Computed values

compound & space group & theory & colour CIELAB (L*) & colour CIELAB (a*) & colour CIELAB (b*) & colour CIELAB (C*) \\
\hline
TaCo$_4$Zn & F-43m, no. 216 & r2SCAN meta-GGA & 80 & 2 & 3 & 3 \\
LaZr$_2$ & Cmcm, no. 63 & r2SCAN meta-GGA & 84 & 0.00 & 1 & 1 \\
Ta$_2$PtC & R-3m, no. 166 & r2SCAN meta-GGA & 77 & 3 & 5 & 6 \\
Ni$_4$Zn$_3$Al & P4/mmm, no. 123 & r2SCAN meta-GGA & 79 & 0.00 & 16 & 16 \\
Ti$_2$NiPdCu$_2$Al$_2$ & P-4m2, no. 115 & r2SCAN meta-GGA & 72 & 2 & 3 & 3 \\
Nb$_2$Fe$_3$Sn & P6$_3$/mmc, no. 194 & r2SCAN meta-GGA & 79 & -1 & 3 & 4 \\
Si$_3$C & P-4m2, no. 115 & r2SCAN meta-GGA & 62 & 1 & -5 & 5 \\
Sc$_2$NiAu & P4/mmm, no. 123 & r2SCAN meta-GGA & 65 & 3 & 0.00 & 3 \\
Nb$_2$Rh$_3$Ir$_3$ & Pmmm, no. 47 & r2SCAN meta-GGA & 83 & 2 & -3 & 4 \\
La4AgIn3 & P4/mmm & r2SCAN meta-GGA & 82 & -2 & 6 & 6 \\
Ta4NbSn & C2/m & r2SCAN meta-GGA & 79 & -1 & 2 & 2 \\
LaNi$_5$B$_2$ & Immm, no. 71 & r2SCAN meta-GGA & 82 & 0.00 & 4 & 4 \\
Er$_2$NiSn$_6$ & Cmmm, no. 65 & r2SCAN meta-GGA & 81 & 2 & 3 & 4 \\
V$_7$W$_6$ & R-3m, no. 166 & r2SCAN meta-GGA & 81 & -1 & 0.00 & 1 \\
Sc$_4$Rh$_3$Pd & R-3m, no. 166 & r2SCAN meta-GGA & 73 & 7 & 22 & 23 \\
Ir7Pt & Fm-3m & r2SCAN meta-GGA & 89 & 1 & 0.00 & 1 \\
Ta$_6$PtAl & Pm-3, no. 200 & r2SCAN meta-GGA & 84 & -1 & 5 & 5 \\
CrRh$_4$Pt$_4$ & I4/mmm, no. 139 & r2SCAN meta-GGA & 88 & 1 & 1 & 2 \\
Ca$_2$LaScSe$_4$ & P2/m, no. 10 & r2SCAN+rVV10 & 40 & 5 & 0.00 & 5 \\
Ta$_3$MoZn$_8$ & P3m1, no. 156 & r2SCAN meta-GGA & 78 & 2 & 3 & 3 \\
Ba$_2$NiAgN & P4/mmm, no. 123 & r2SCAN meta-GGA & 71 & -1 & 1 & 2 \\
CeEuN2 & R-3m & r2SCAN meta-GGA & 63 & -3 & 5 & 5 \\
Ti2NbMn & P4/mmm & r2SCAN meta-GGA & 80 & 1 & -3 & 3 \\
Sc$_2$CuZn$_{16}$ & R3m, no. 160 & r2SCAN meta-GGA & 79 & 1 & -4 & 4 \\
LaCuAg$_2$ & C2/c, no. 15 & r2SCAN meta-GGA & 76 & 0.00 & 6 & 6 \\
Y3ScRh4 & P4/mmm & r2SCAN meta-GGA & 72 & 5 & 16 & 16 \\
YZnGe$_2$ & I4/mmm, no. 139 & r2SCAN meta-GGA & 74 & 4 & -2 & 5 \\
LaMg2GaSn & I4mm & r2SCAN meta-GGA & 77 & 0.00 & -1 & 1 \\
Mn$_2$Au$_5$ & C2/m, no. 12 & r2SCAN meta-GGA & 82 & 1 & 3 & 3 \\
SrMgAg2Zn2 & P-3m1 & r2SCAN meta-GGA & 86 & 10 & 8 & 13 \\
Ag$_4$Te$_2$Se & C2/m, no. 12 & r2SCAN meta-GGA & 70 & -1 & 5 & 5 \\
U$_{2}$SeS & R$\bar{3}$m & r2SCAN meta-GGA & 75 & 0.00 & 12 & 12 \\